Calculations on rhombohedral Al5 P2 Sb3 (R3m) with PBE0-1/3 yield a theoretical band gap of 2.19 eV. Calculations on PdPbF6 (R-3) (-1% biaxial strain in the (0001) plane) with evGW0@r²SCAN yield a theoretical band gap of 5.01 eV. Calculations on trigonal Ru1 V2 (P-3m1) with DFT (PBEsol) yield a theoretical band gap of 0.00 eV. With HSE06 hybrid DFT, we obtain for gahnite (zinc aluminate) (under uniaxial strain of -1.5% in the [110] direction) a theoretical band gap of 5.97 eV. With HSE06 hybrid DFT, we obtain for K2CdSnS4 (I-42m) (+1% biaxial strain in the (110) plane) a theoretical band gap of 3.14 eV. In the lab, unstrained K2CdSnS4 (monoclinic) shows a band gap of 2.2 eV. Calculations on tetragonal Ba2 F2 O1 Se2 V2 (I4/mmm) with AM05 (remark: not the ground state) yield a theoretical band gap of 0.00 eV. With HISS+SOC, we obtain for tetragonal Cd1 N2 Si1 (I-42d) (at 10 GPa) a theoretical band gap of 4.08 eV. With r2SCAN meta-GGA, we obtain for ReOs (Pmma) a theoretical band gap of 0.00 eV. Calculations on Pt8NiPd (P4/m) (+1.6% biaxial strain in the (001) plane) with HSE06 hybrid DFT yield a theoretical band gap of 0.00 eV. With AM05, we obtain for tetragonal Cu1 Ga1 Pt2 (P4/mmm) (fixed Pt2CuAl cell) a theoretical band gap of 0.00 eV. With HSE06 hybrid DFT, we obtain for rhombohedral Al5 As2 P3 (R3m) a theoretical band gap of 1.93 eV. With HSEsol, we obtain for monoclinic ferrous pyrophosphate (C2/m) (remark: doubtful: the run may have ended in a false, metastable or unconverged electronic or spin state) a theoretical band gap of 1.14 eV. Calculations on ScInAlN3 (P3m1) (-2.25% uniaxial strain along [1-100]) with vdW-DF-cx yield a theoretical band gap of 1.56 eV. With HSE06 hybrid DFT, we obtain for cubic Mo1 Nb1 (Fd-3m) a theoretical band gap of 0.00 eV. With HSE06 hybrid DFT, we obtain for trigonal Cs1 F6 Li1 Pd1 (P312) a theoretical band gap of 4.51 eV. Calculations on rhombohedral Bi2 Na1 O6 Sc1 (R3) (ε_biax = +3% in the (0001) plane) with DFT-LDA yield a theoretical band gap of 0.64 eV.